With r²SCAN, we obtain for a (130)-oriented surface of MgRhIn<sub>2</sub> [Cmcm] a surface energy σ of 0.87 J/m². Calculations on a (001)-oriented surface of scheelite-type BaMoO<sub>4</sub> with r²SCAN yield a surface energy σ of 0.43 J/m².